{"compound": "Pr2Co15Al2", "space_group": "R-3m", "system": "(10-11) surface", "method": "DFT-r2SCAN", "WF [eV]": 3.54}